We ran DFT-HSE06 on Cu4Al (P21/m) and found that its computed band gap is 0.00 eV. We ran DFT-PBEsol on Co$_{4}$Hf$_{6}$SiGe$_{5}$ (Cm) and found that its formation energy is -0.76 eV per atom. When the (10-10) surface of Pb2Sn2S3Se (R-3m) (4.8 Å film) is calculated with DFT-r2SCAN, the electron affinity is 4.04 eV. When the (100) surface of PtNi2 (C2/m) (15.4 Å film) is calculated with MACE-MPA-0 (machine-learned potential), the surface energy is 2.28 J/m². We ran vdW-DF3-opt1 on an AlCuBaSi$_{2}$(100) slab (I$\bar{4}$m2) (8.7 Å film) and found that its work function is 3.47 eV. We ran r2SCAN+rVV10 on an atomically thin sheet of ZrIn$_{2}$I$_{6}$ (R$\bar{3}$) (3 layers) and found that its cleavage energy is 0.22 J/m². When a CoFe$_{2}$(110) slab (I4/mmm) (9.9 Å film) is calculated with DFT-r2SCAN, the net magnetic moment is 2.50 μB per atom. When Cd substituting for Al (site 2 of 3) in Al3P2As (Cmc21) (1 in 36) is calculated with r2SCAN+rVV10 (remark: doubtful), the substitution energy is 2.01 eV. When Ba$_{4}$Pd$_{8}$As$_{4}$Bi$_{3}$Sb (Amm2) is calculated with PET-OMat-S (machine-learned potential), the shear modulus (Hill average) is 29.45 GPa, the Young's modulus (Hill average) is 76.36 GPa, the highest zone-centre vibration of the computed cell is 193.4 cm⁻¹, the energy of mixing from BaPd2AsSb and BaPd2AsBi in the I4/mmm structure is 0.622 meV/atom, the Poisson's ratio (Hill average) is 0.296 and the longitudinal speed of sound in a polycrystal is 3.492 km/s. We ran rVV10 on GaYCl$_{4}$ (C2/m) and found that its bulk modulus is 17 GPa. We ran MACE-MPA-0 (machine-learned potential) on Pd3Zn2Al2 (R-3m) and found that its shear modulus (Hill average) is 34.54 GPa, its Young's modulus (Hill average) is 93.59 GPa, its elastic constant C11 is 178.4 GPa, its elastic constant C12 is 94.87 GPa, its elastic constant C13 is 69.66 GPa and its elastic constant C33 is 150.5 GPa. When the point defect Re$_\text{Pd}$ in β-CuPd (1 in 16) is calculated with AM05 (remark: doubtful: it includes the strain energy of another functional's geometry), the substitution energy is 2.01 eV.